DFT results

Task: estimate the rev-vdW-DF2 result for loss of the CH3C(CH)C(CH2)CH3 ligand from Ru(CH3C(CH)C(CH2)CH3)* to the Ru(10-15) surface, leaving Ru* (remark: this method puts whole depositions too far uphill).
Answer: Δ_rE for separately adsorbed species 0.10 eV

Q: What does rev-vdW-DF2 give for *MoO2Br2 + *Al → *MoO2Br + *AlBr on Mo(321) (remark: this method puts whole depositions too far uphill)?
A: The Δ_rE for separately adsorbed species is -0.18 eV.

Task: estimate the ωB97M-V//r2SCAN+rVV10 result for the reaction [C11H19O2]* + HfCl4 → Cl* + [C11H19O2]HfCl3 at a full inhibitor layer of 2,2,6,6-tetramethyl-3,5-heptanedione (enol) (bound by Hthd + OH* → C11H19O2* + H2O; 1.4 per nm²) on amorphous SiO2 surface with an OH density of 4.1 nm⁻² (1.45 nm² cell) (remark: not checked against measurements; one patch of a glass that a learned potential made; the reference layer relaxed to a lower form; the slab has a lower form).
Answer: final-state energy with products adsorbed, relative to reactants at infinite separation -0.41 eV and reaction energy from the separated reactants to the separated products 0.03 eV

Q: What does optB88-vdW//rev-vdW-DF2 give for the reaction cyclo[CCCHCHCH]* → CHCHCHCC* on Ni-terminated δ-Ni2Si(100) (axes b < a < c) (remark: not checked against measurements)?
A: The Δ_rE for separately adsorbed species is 0.82 eV.

Task: estimate the r2SCAN+rVV10//rev-vdW-DF2 result for the dissociation of SiHOC(CF3)(CHC(CF3)(O))* into hfac* and SiH* on the Rh(211) surface (hfac: hexafluoroacetylacetonate) (remark: not checked against measurements; the slab's lower magnetic state isn't used).
Answer: Δ_rE for separately adsorbed species -0.68 eV

Task: estimate the r2SCAN+rVV10//rev-vdW-DF2 result for the reaction SiCH3* → CH3* + Si* on Si-terminated tetragonal MoSi2(112) (remark: not checked against measurements; the surface itself rearranges).
Answer: Δ_rE for separately adsorbed species -0.34 eV

Q: What does RPBE//rev-vdW-DF2 give for the surface reaction cyclo[CCCH(O)CHCHCH](a) → CHCHCHCCCHO(a) on the Ir(211) facet (remark: not checked against measurements)?
A: The Δ_rE for separately adsorbed species is -0.67 eV.